Relaxed structures from a DFT study of the aqueous equilibrium [RuO4] + H2O ⇌ [RuO4(OH)]⁻ + H⁺

They can include metastable forms and fragments. Learned potentials proposed many of the starting structures.

A dissolved species (4 O and 1 Ru atoms, singlet), relaxed in B3LYP-D4 in a continuum of water:
5
pbc="F F F"
Ru 0 0 0
O 0.387 -0.813 1.419
O 1.323 0.9 -0.513
O -1.298 1.029 0.28
O -0.413 -1.115 -1.186

A dissolved species with 12 outer waters (24 H, 16 O and 1 Ru atoms, singlet), relaxed in B3LYP-D4 in a continuum of water:
41
pbc="F F F"
Ru -2.411 1.815 1.492
O -2.422 1.091 3.01
O -0.967 1.464 0.725
O -2.559 3.482 1.659
O -3.69 1.227 0.572
O -0.925 -4.273 1.126
H 0.002 -4.059 1.385
H -0.852 -4.679 0.249
O -1.82 -1.619 1.086
H -1.585 -2.574 1.04
H -1.657 -1.275 0.18
O 1.583 -3.359 1.866
H 1.304 -2.432 2.084
H 2.045 -3.696 2.648
O -1.696 1.875 -2.235
H -1.036 2.495 -1.844
H -1.586 1.953 -3.208
O -1.114 -0.641 -1.459
H -1.303 -1.22 -2.213
H -1.355 0.279 -1.759
O 1.491 -0.395 -0.563
H 0.601 -0.534 -0.967
H 1.984 -1.243 -0.673
O 0.126 3.622 -1.079
H 0.834 3.128 -0.589
H 0.6 4.179 -1.714
O 1.189 1.765 2.93
H 1.91 1.711 3.575
H 0.95 0.827 2.733
O 0.648 -0.8 2.044
H 1.007 -0.595 1.146
H -0.295 -1.024 1.847
O 2.753 -2.86 -0.591
H 3.719 -2.809 -0.527
H 2.448 -3.119 0.311
O 2.038 2.201 0.274
H 1.922 1.283 -0.06
H 1.781 2.139 1.222
O -1.439 1.977 -5.018
H -1.705 2.828 -5.401
H -0.518 1.863 -5.301

A dissolved species with 12 outer waters (24 H, 16 O and 1 Ru atoms, singlet), relaxed in B3LYP-D4 in a continuum of water:
41
pbc="F F F"
Ru 0.789 -2.679 -0.21
O 2.379 -2.484 0.3
O 0.068 -1.178 -0.378
O -0.062 -3.589 0.919
O 0.766 -3.466 -1.696
O -1.992 -0.812 1.948
H -1.002 -0.765 2.064
H -2.269 0.107 1.816
O -2.858 -2.105 -0.354
H -2.532 -1.647 0.458
H -3.824 -2.067 -0.294
O 0.151 -0.057 5.173
H 0.042 0.886 5.365
H -0.769 -0.411 5.095
O 3.588 2.225 -3.378
H 2.71 2.38 -3.81
H 3.788 3.05 -2.911
O 1.886 1.093 0.797
H 2.196 0.787 -0.099
H 2.565 1.703 1.121
O 2.458 0.273 -1.721
H 2.96 0.944 -2.239
H 1.537 0.367 -2.057
O -0.523 2.111 -0.106
H -1.227 1.664 0.389
H 0.316 1.794 0.306
O -2.312 -1.215 4.69
H -2.322 -1.094 3.711
H -3.099 -0.749 5.011
O 0.641 -0.723 2.512
H 1.134 -0.066 1.973
H 0.608 -0.378 3.432
O 1.082 2.373 -4.498
H 0.671 3.249 -4.541
H 0.552 1.869 -3.83
O -1.885 -1.229 -2.779
H -2.661 -1.035 -3.324
H -2.248 -1.512 -1.904
O -0.144 0.895 -2.57
H -0.785 0.148 -2.66
H -0.37 1.343 -1.72

A dissolved species with 12 outer waters (24 H, 16 O and 1 Ru atoms, singlet), relaxed in B3LYP-D4 in a continuum of water:
41
pbc="F F F"
Ru 2.286 1.85 1.149
O 3.302 0.873 2.067
O 3.071 2.316 -0.263
O 1.86 3.216 2.034
O 0.905 0.992 0.758
O 2.574 -0.931 -1.002
H 2.688 -1.57 -1.742
H 1.937 -1.357 -0.387
O -4.679 2.336 -0.036
H -4.896 2.299 -0.979
H -3.726 2.076 0.012
O -2.037 1.622 0.217
H -1.853 0.727 -0.156
H -1.426 2.215 -0.283
O 0.303 -0.91 3.092
H -0.159 -1.514 3.715
H -0.273 -0.112 3.017
O 2.79 -2.512 -3.298
H 2.337 -3.366 -3.227
H 2.19 -1.948 -3.845
O 0.651 0.597 -2.289
H -0.12 0.115 -1.91
H 1.415 0.185 -1.812
O 1.188 -0.717 -4.648
H 0.916 -0.197 -3.851
H 0.365 -1.084 -5.005
O -0.198 3.048 -1.306
H 0.188 2.233 -1.71
H -0.602 3.528 -2.044
O -1.253 1.379 2.844
H -1.553 1.489 1.907
H -2.065 1.372 3.372
O 0.57 -2.02 0.656
H 0.537 -2.982 0.762
H 0.479 -1.639 1.575
O -0.925 -2.721 4.826
H -1.034 -2.379 5.728
H -1.823 -2.958 4.548
O -1.306 -0.797 -0.891
H -1.934 -1.427 -1.273
H -0.688 -1.326 -0.322

A dissolved species with 12 outer waters (24 H, 16 O and 1 Ru atoms, singlet), relaxed in B3LYP-D4 in a continuum of water:
41
pbc="F F F"
Ru -1.999 0.376 0.74
O -2.123 1.671 1.798
O -2.852 0.721 -0.662
O -2.633 -1.001 1.462
O -0.377 0.115 0.362
O -0.823 3.709 -0.767
H -0.363 3.662 0.099
H -0.495 2.942 -1.281
O 0.144 -2.754 0.428
H 0.482 -1.868 0.213
H 0.834 -3.365 0.121
O 1.208 1.203 2.589
H 1.006 0.819 1.719
H 0.486 0.848 3.17
O 0.022 1.422 -2.209
H 0.668 1.403 -2.96
H 0.457 0.952 -1.481
O 2.816 -0.971 3.411
H 3.505 -1.158 2.756
H 2.393 -0.136 3.105
O -1.54 -0.703 -3.227
H -1.087 0.049 -2.786
H -1.696 -1.373 -2.522
O -0.65 -0.06 4.151
H -0.397 -0.959 3.82
H -1.563 0.074 3.857
O 0.393 -1.192 -5.075
H 0.9 -1.981 -4.833
H -0.327 -1.123 -4.394
O 0.426 -2.417 3.249
H 1.327 -2.022 3.284
H 0.271 -2.582 2.295
O 0.393 3.746 1.779
H 0.719 2.879 2.117
H 1.165 4.331 1.809
O -2.046 -2.662 -1.318
H -1.298 -2.742 -0.684
H -2.796 -2.379 -0.774
O 1.618 1.183 -4.419
H 2.561 1.046 -4.241
H 1.275 0.298 -4.703

A dissolved species (1 H, 5 O and 1 Ru atoms, charge -1, singlet), relaxed in B3LYP-D4 in a continuum of water:
7
pbc="F F F"
Ru -0.271 0.218 0.467
O 0.906 1.361 0.04
O -1.49 -0.046 -0.683
O 0.24 -1.121 1.38
O -1.139 1.076 1.675
O 0.885 -0.987 -1.02
H 0.87 -0.501 -1.859

A dissolved species (3 H, 6 O and 1 Ru atoms, charge -1, singlet), relaxed in B3LYP-D4 in a continuum of water:
10
pbc="F F F"
Ru -0.416 0.058 -0.642
O 1.209 -1.023 -0.029
O 0.319 -0.182 -2.158
O -1.445 1.395 -0.859
O -1.482 -1.263 -0.483
O -0.619 0.102 1.421
O 0.853 1.536 -0.081
H 1.114 -1.064 0.938
H -1.191 -0.642 1.673
H 1.657 1.082 0.221

A dissolved species (3 H, 6 O and 1 Ru atoms, charge -1, singlet), relaxed in B3LYP-D4 in a continuum of water:
10
pbc="F F F"
Ru 0.436 0.497 0.19
O -1.229 -0.053 -0.914
O 0.755 1.438 -1.197
O 1.95 0.371 0.959
O -0.458 1.555 1.186
O 1.043 -1.248 -0.626
O -0.468 -0.913 1.362
H -1.162 0.387 -1.778
H 0.259 -1.572 -1.101
H -1.124 -0.462 1.919

A dissolved species with 12 outer waters (25 H, 17 O and 1 Ru atoms, charge -1, singlet), relaxed in B3LYP-D4 in a continuum of water:
43
pbc="F F F"
Ru 1.525 0.339 -1.416
O 2.861 -0.218 -0.543
O 1.871 1.104 -2.883
O 0.134 -0.637 -1.385
O 1.013 1.648 -0.441
O 2.117 -1.465 -2.674
H 3.007 -1.315 -3.029
O 3.193 -1.03 2.487
H 3.312 -1.266 3.419
H 2.526 -1.681 2.139
O -4.071 3.383 3.97
H -3.435 3.085 3.278
H -3.526 3.86 4.613
O 1.359 -2.776 1.514
H 0.496 -2.315 1.443
H 1.596 -3.026 0.584
O -1.353 0.533 -4.292
H -2.15 0.3 -4.79
H -0.762 -0.262 -4.366
O 2.066 1.452 2.285
H 2.512 0.567 2.32
H 1.898 1.619 1.34
O -1.037 -1.236 1.152
H -0.619 -0.968 0.312
H -0.805 -0.522 1.794
O -3.187 0.475 0.204
H -2.583 -0.233 0.506
H -2.987 1.217 0.819
O 0.276 -1.636 -4.515
H 1.027 -1.574 -3.836
H 0.712 -1.641 -5.379
O -0.46 0.792 2.938
H -0.516 0.571 3.88
H 0.486 1.061 2.774
O -2.361 2.482 1.98
H -1.923 3.201 1.499
H -1.626 1.935 2.36
O 2.095 -3.498 -1.023
H 1.483 -4.143 -1.406
H 2.108 -2.724 -1.677
O -2.05 1.904 -1.96
H -1.798 1.333 -2.718
H -2.424 1.305 -1.278

A dissolved species with 12 outer waters (25 H, 17 O and 1 Ru atoms, charge -1, singlet), relaxed in B3LYP-D4 in a continuum of water:
43
pbc="F F F"
Ru 0.825 0.078 0.432
O 2.301 0.725 -0.09
O -0.568 0.693 -0.316
O 0.81 -1.559 0.858
O 0.683 0.804 1.985
O 0.975 -0.94 -1.555
H 1.046 -0.259 -2.253
O 4.9 -1.127 -3.018
H 4.273 -1.668 -2.466
H 5.773 -1.267 -2.621
O 3.871 1.369 -2.512
H 3.515 1.267 -1.613
H 4.29 0.493 -2.705
O -1.298 -2.217 -1.721
H -1.074 -3.155 -1.808
H -0.408 -1.734 -1.686
O -2.26 0.131 2.456
H -1.313 0.279 2.617
H -2.592 1.002 2.119
O -0.401 3.492 1.609
H 0.065 2.666 1.842
H -0.256 4.077 2.369
O 3.063 -2.495 -1.575
H 3.326 -2.591 -0.648
H 2.252 -1.882 -1.557
O 1.295 1.177 -3.602
H 2.226 1.288 -3.301
H 0.795 1.866 -3.114
O -3.343 -1.447 4.432
H -3.014 -0.8 3.762
H -4.283 -1.238 4.541
O -2.952 -3.652 2.672
H -2.881 -3.119 1.847
H -3.116 -2.97 3.359
O -2.844 -1.856 0.541
H -2.526 -1.108 1.091
H -2.227 -1.936 -0.226
O -2.982 2.546 1.411
H -2.097 2.981 1.487
H -3.575 3.075 1.965
O -0.213 3.005 -2.049
H -0.424 2.354 -1.355
H 0.362 3.649 -1.607

A dissolved species with 12 outer waters (25 H, 17 O and 1 Ru atoms, charge -1, singlet), relaxed in B3LYP-D4 in a continuum of water:
43
pbc="F F F"
Ru -2.099 -0.981 -0.383
O -0.715 -1.755 0.202
O -2.124 0.704 -0.253
O -2.83 -1.649 -1.758
O -3.248 -1.416 0.831
O -0.639 -0.45 -1.993
H 0.078 0.051 -1.555
O -0.227 0.342 2.891
H -0.772 -0.461 3.05
H -0.883 1.069 2.773
O 1.36 1.265 -0.776
H 2.174 0.832 -1.115
H 1.126 1.952 -1.439
O 5.464 0.322 0.393
H 6.236 -0.236 0.218
H 4.838 0.12 -0.341
O -4.409 0.855 2.118
H -4.088 0.035 1.693
H -4.812 0.555 2.947
O 2.704 -2.705 -1.571
H 3.293 -3.35 -1.99
H 1.861 -2.735 -2.102
O -2.122 2.342 2.561
H -2.966 1.843 2.436
H -2.251 2.852 3.375
O 0.4 3.129 -2.646
H 1.009 3.313 -3.377
H -0.314 2.565 -3.042
O 3.617 -0.164 -1.609
H 3.313 -1.111 -1.64
H 3.927 0.038 -2.505
O -1.576 1.441 -3.515
H -1.247 0.659 -2.956
H -1.478 1.161 -4.437
O 0.359 -2.663 -2.904
H 0.469 -2.554 -3.859
H -0.038 -1.784 -2.574
O -1.813 -1.94 3.274
H -2.387 -1.877 4.053
H -2.42 -1.855 2.514
O 1.47 0.808 4.981
H 0.825 0.643 4.246
H 0.932 0.79 5.786

A dissolved species with 12 outer waters (25 H, 17 O and 1 Ru atoms, charge -1, singlet), relaxed in B3LYP-D4 in a continuum of water:
43
pbc="F F F"
Ru 2.298 0.886 -1.202
O 2.084 1.89 -2.545
O 0.923 0.164 -0.538
O 3.707 -0.055 -1.207
O 2.641 2.052 0.019
O 1.687 -0.63 -2.763
H 2.336 -0.638 -3.483
O 3.114 -2.641 0.37
H 3.509 -1.799 0.095
H 2.417 -2.798 -0.313
O -0.748 0.363 -3.286
H 0.171 -0.006 -3.156
H -1.336 -0.302 -2.861
O -1.461 -1.506 4.471
H -0.749 -1.285 3.817
H -1.614 -0.686 4.965
O 0.842 4.276 -0.803
H 1.53 3.705 -0.416
H 1.298 4.762 -1.507
O 0.804 1.729 2.185
H 0.954 2.336 2.926
H 1.511 1.928 1.54
O -1.7 1.617 0.865
H -0.843 1.735 1.328
H -1.544 1.956 -0.053
O 0.36 -1.035 2.486
H 0.588 -0.081 2.443
H -0.299 -1.148 1.764
O -1.241 2.559 -1.673
H -0.966 1.808 -2.256
H -0.441 3.101 -1.506
O -1.768 -1.095 0.64
H -2.443 -1.425 1.279
H -1.805 -0.104 0.708
O -3.48 -1.953 2.654
H -2.807 -1.836 3.371
H -3.672 -2.903 2.641
O -2.337 -1.55 -1.986
H -2.167 -1.412 -1.018
H -3.282 -1.371 -2.101
O 1.187 -2.914 -1.587
H 1.353 -3.633 -2.214
H 1.394 -2.062 -2.093

A dissolved species with 12 outer waters (25 H, 17 O and 1 Ru atoms, charge -1, singlet), relaxed in B3LYP-D4 in a continuum of water:
43
pbc="F F F"
Ru 0.211 0.575 1.282
O 0.465 2.016 0.431
O -1.049 -0.415 0.742
O 1.589 -0.208 1.874
O -0.469 1.196 2.743
O 1.107 -0.22 -0.605
H 0.517 0.088 -1.317
O -4.335 0.021 0.426
H -4.035 -0.86 0.085
H -5.268 0.086 0.176
O 3.298 2.587 2.868
H 3.937 3.147 3.334
H 2.703 2.248 3.575
O 3.652 0.278 -0.827
H 3.818 0.764 -1.647
H 2.646 0.156 -0.782
O -1.943 -1.766 -2.688
H -1.149 -2.349 -2.745
H -1.599 -0.848 -2.579
O -1.041 0.826 -2.312
H -0.995 1.375 -3.109
H -1.648 1.31 -1.691
O 1.541 -2.807 -0.578
H 1.316 -1.823 -0.569
H 2.516 -2.809 -0.695
O 1.514 1.53 4.746
H 1.232 2.155 5.432
H 0.732 1.427 4.169
O -2.805 2.055 -0.637
H -3.366 1.329 -0.271
H -2.496 2.55 0.153
O 0.203 -3.505 -2.804
H 0.777 -3.322 -3.563
H 0.754 -3.28 -2.003
O -2.093 3.437 1.741
H -1.459 4.151 1.573
H -1.59 2.783 2.261
O 4.335 -2.373 -0.9
H 4.162 -1.396 -0.926
H 4.643 -2.597 -1.791
O -3.387 -2.366 -0.488
H -4.085 -2.973 -0.778
H -2.855 -2.172 -1.307
